Within HSE06-D3(BJ)//r2SCAN+rVV10, the reaction O-Hf(OMe)3* + H2S → O-Hf(OMe)2(SH)* + MeOH (co-reactant's ligand exchange; following O-H* + Hf(OMe)4 → O-Hf(OMe)3* + MeOH; the grafted Hf is bonded to one O and one OH of the surface) on α-cristobalite SiO2(101) with 4.9 single Si-OH groups per nm² (surface cell area 1.63 nm²) (remark: not checked against measurements) is found to have a reactant adsorption energy (negative if bound) of -0.41 eV, a reaction energy ΔE, separated reactants → separated products of 0.19 eV, a product-complex energy relative to the separated reactants (products adsorbed, not yet desorbed) of -0.60 eV and an energy cost of desorbing the gaseous product from the surface of 0.79 eV.
Within LDA on PBEsol geometries, randomly placed Zr vacancies in ZrSi2 (Cmcm) (11.8 per 100 lattice sites, or 35% of the Zr sites) (remark: many defects may have changed form on relaxing; a cell changed shape, which a film might not allow) is found to have a g(EF), electronic density of states per atom at the Fermi level of 0.38 states/(eV atom).
Within r2SCAN meta-GGA, the Lu(Hf)-C(O) associate in baddeleyite-type HfO2 (charge +2, at a 3-fold site of O, C1 symmetry, local vibrational mode: the 2nd highest of 2, mainly a stretch of O-C) (remark: its lab check passed, but had no case like this) is found to have a harm. freq. of 885 1/cm, an ω_harm (¹²C → ¹³C at the defect's C) of 864 1/cm and a harmonic vibrational frequency with ¹⁸O substituted for ¹⁶O at an O site 1.43 Å from the defect C atom of 871 1/cm.
Ge–Sn bond cleavage in GeH2(OH)-SnH3 (a cluster model of GeSn) by OH⁻ in aqueous solution (adduct-free direct pathway, 1 M etchant, 3 added explicit waters) was studied in LC-ωPBE-D3(BJ)/SMD//B3LYP-D4 (remark: this method missed its lab check), where its ΔGRC relative to isolated reactants (T = 25 °C) equals 18.6 kJ/mol, its free energy of TS1 with respect to the isolated reactants at 25 °C (Ge–O bond forming, Ge–Sn bond breaking, hydrogen transfer) equals 86.0 kJ/mol, its relative free energy of the post-cleavage intermediate carrying a new group on its center (25 °C, sum of isolated reactants set to zero) equals 42.7 kJ/mol, its free energy of the hydrogen-transfer transition state TS2 with respect to the isolated reactants at 25 °C equals 82.6 kJ/mol and its free energy of the product complex with respect to the isolated reactants at 25 °C equals 18.2 kJ/mol.
Within ωB97M-V/SMD//B3LYP-D4 with no outer waters, aqueous [In(C6H15NO3)(H2O)3]³⁺ (capped octahedral, singlet, ligand bound by 3 alcohol OH and 1 amine N, protonated at coordinated alcohol O ×3; ligand, in any protonation state: triethanolamine) is found to have a highest occupied MO energy of -10.808 eV, a LUMO energy (may be a diffuse state) of -0.035 eV, a solvation energy ΔE_solv in implicit solvent of -1706.0 kJ/mol and a dipole moment (origin at the center of mass) of 6.05 D.
an adsorbed CHC layer on N-terminated ε-phase TaN(10-11) (1.12 nm² surface supercell) was studied in RPBE//rev-vdW-DF2 (remark: not checked against measurements; the surface itself rearranges; at best metastable in rev-vdW-DF2; lies above a mixture of thinner and denser layers in rev-vdW-DF2), where its ΔEf per adsorbate at 8.0 nm^-2 vs. CH4(g) and H2(g), mean equals 3.96 eV.
the reaction SiH2CH2CHCH2* → SiHCH2CHCH2* + H* on Ni/Si-terminated NiSi(111) was studied in r2SCAN+rVV10//rev-vdW-DF2 (remark: the same calculation in rev-vdW-DF2 missed its lab check; the barrier may be too low, as DFT didn't follow the whole path), where its transition-state energy relative to the adsorbed reactant equals 0.34 eV.
perovskite SrTiO3 with 4 Sr replaced by Ca in a supercell of 8 formula units (one quasi-random cell, (110) film at 0% biaxial strain, space group Pm) was studied in r2SCAN+rVV10 (remark: not checked against measurements; for one orientation of the dopants), where its max. O displacement from ideal site equals 0.38 Å.
Within HSE06-D3(BJ)//r2SCAN+rVV10, the reaction Ga(hfac)* + F* + Hhfac(g) → Ga(hfac)2* + HF(g) at a top Ga atom (originally bonded to 3 F and 2 O) on fluorinated β-Ga2O3(010), with 11.6 F per nm² (1.37 nm² cell) (remark: not checked against measurements; a state may be metastable; the surface is metastable, as it has a lower form) is found to have a ligand uptake energy (negative = exothermic) of 0.57 eV.
Within RPBE//r2SCAN+rVV10, an inhibitor layer of phenol (bound by phenol → C6H5O* + ½ H2) on clean W(110) surface (1.48 nm² surface unit cell) (remark: r2SCAN+rVV10 missed its lab check on layers' densities and losses) is found to have a θ_sat, until sites run out or further molecules gain over 2.0 eV less than the first of 3.4 molecules per nm².
Within r2SCAN+rVV10, a pseudomorphic Ag overlayer on Os(0001) (overlayer coverage Θ = 1 monolayer) is found to have a WF of 4.83 eV, a shortest distance between the first layer and substrate Os atoms of 2.91 Å, a net atomic charge from Bader analysis, per first-layer atom of -0.02 e, a magnitude of the topmost atomic layer's Hirshfeld magnetic moment per atom (spin only) of 0.00 Bohr magnetons and a d-band center of the top layer relative to the Fermi level of -4.51 eV.
Within rev-vdW-DF2, isolated molybdenum adatom on an unsupported 2H-WSe2 monolayer (remark: the same atoms are lower as another defect; not checked against measurements) is found to have a binding energy of the free neutral atom to the sheet (positive if bound) of 0.86 eV.
Within HSE06 (relaxed in HSE06), an interstitial O2 molecule in amorphous InGaZnO4 of low density (4.75 g/cm³) (at a site beside a void where it rests at charge 0 as a triplet O2 molecule, with O bonded to no metal, and O bonded to Zn at 2.49 Å) (remark: a learned potential made the glass; not checked against measurements, and a related check on crystals missed; one site in one model) is found to have a (−2/−1) level's depth below the conduction band minimum of -0.20 eV.
An O atom (bonded to 2 In and 1 Ga; 3.62 Å from the defect) at interstitial H (charge -1; as H on metal; nearest metals Zn at 1.8 Å, In at 1.8 Å, In at 2.8 Å, Ga at 2.9 Å and In at 3.0 Å) in non-crystalline In–Ga–Zn oxide with [In]:[Ga]:[Zn] = 4:1:1 was studied in r2SCAN meta-GGA (remark: such values missed their lab check; a learned potential made the glass; usually not the lowest form at this charge), where its ¹⁷O quadrupolar coupling constant C_Q equals 5.07 MHz and its asymmetry ηQ of the quadrupole coupling tensor equals 0.58.
Within DD-r2SCAN, the H(i)-Se(Si) associate in diamond cubic Si (spin magnetic moments of 0 and 1 μB in charge states +1 and 0, respectively) (remark: depends on the cell's size; from an extrapolated curve; such barriers missed their lab check, and real ones can be far lower) is found to have an electron capture barrier Eb (classical, CCD, initial charge state q = +1) of 0.05 eV.
Within r2SCAN meta-GGA, interstitial oxygen at an asymmetric 64° grain boundary in hexagonal close-packed ruthenium, boundary planes (8 -9 1 12)/(3 2 -5 -18) (position 151 in the MLIP stability order of 159 sites (most stable = 1), coverage of 0.8 solute atoms per nm²) (remark: not checked against measurements) is found to have a binding energy relative to the solute's most stable bulk Ru site, negative when bound of 0.32 eV.
Within RPBE//rev-vdW-DF2, the Pt2Si (112) surface (I4/mmm) (axes: 4.0 × 4.0 × 6.0 Å) (remark: not checked against measurements) is found to have a surface energy of 1.16 J m⁻².
polar orthorhombic HfO2 (space group Pca2_1) with 6.25% of the cations replaced by Y and 6.25% by Nb (zero stress, single Hf28Y2Nb2O64 SQS, homogeneous polarization switching via the tetragonal phase) was studied in DFT-LDA (remark: not checked against measurements), where its transition-state energy for polarization switching, relative to the initial polar state equals 60.2 meV per formula unit, its energy of the switched state relative to the initial state, with the dopant sites unchanged equals -3.0 meV per formula unit and its ferroelectric polarization Ps along c, half of the total reversal 2P_s equals 56.6 μC/cm².
ligand exchange between [Hf(OH)6]²⁻ and H3PO4 in water (yielding [Hf(HPO4)(OH)4(H2O)]²⁻ + H2O) (ligand, in any protonation state: phosphate) was studied in r2SCAN-D4/SMD//B3LYP-D4 with 12 explicit outer waters (remark: not checked against measurements, and ωB97M-V/SMD's mean absolute error on binding constants is 1.8 log units; a structure keeps a stray imaginary mode), where its decadic logarithm of Keq at 25 °C equals 11.3.
Within HSE06 hybrid DFT, a regular Al-O bond near the interface of amorphous Al2O3 on bixbyite In2O3(001) (0.4 Å into the amorphous Al2O3 from interface 1, total charge 0, reaction: Al-O + H2 → Al-H + H-O) (remark: one path at one site in one model; the bonds that change differ from those named; not checked against measurements) is found to have an activation barrier in the forward direction of 1.20 eV, an Ea,rev of 0.15 eV and an energy of reaction (final minus initial state) of 1.04 eV.
a single iridium atom on the (110) face of rhodium was studied in transition-state theory on RPBE with PBEsol's prefactor (remark: the same calculation in r2SCAN+rVV10 missed its lab check on barriers; functionals disagree on its spin; the prefactor is assumed, and may be tenfold off), where its kex per path, adatom ↔ surface atom (T = 25 °C) equals 2.1 s⁻¹, its kex per path, adatom ↔ surface atom (T = 100 °C) equals 500 s⁻¹, its kex per path, adatom ↔ surface atom (T = 250 °C) equals 250000 s⁻¹ and its kex per path, adatom ↔ surface atom (T = 400 °C) equals 7.9e+06 s⁻¹.
the CHNH* ⟶ CH* + NH* dissociation on the mixed Ru/Si-terminated (110) facet of RuSi (CsCl type) was studied in harmonic transition-state theory on rev-vdW-DF2 (remark: this method missed its lab check on barriers), where its decadic logarithm of the forward rate coefficient in s⁻¹ at 200 °C equals 0.4, its decadic logarithm of the forward rate coefficient in s⁻¹ at 300 °C equals 2.5, its decadic logarithm of the forward rate coefficient in s⁻¹ at 400 °C equals 4.0 and its log10 of the reverse rate coefficient in s⁻¹ per surface site at 300 °C, for unit coverages of the reacting species equals 1.7.
S at the bcc Mo Σ3(110) twist grain boundary (1 solute atom per 0.84 nm²) was studied in DFT (PBEsol) (remark: only its sign in r2SCAN was checked against measurements), where its solute-induced change in the work of separation per solute atom in the Rice-Wang model, lowest-energy site on either fracture surface (negative = embrittling) equals -3.51 eV.
the Si–Ge bond-breaking step in the wet etching of SiGe (modeled by the Si(GeH3)(OH)2-GeH3 cluster) by aqueous HF with acetic acid (microsolvated by 3 additional H2O, c(preassociated etchant) = 1 mol/L, associative path) was studied in LC-ωPBE-D3(BJ)/SMD//B3LYP-D4 (remark: this method missed its lab check), where its free energy of the product complex with respect to the isolated reactants at 25 °C equals -88.4 kJ/mol.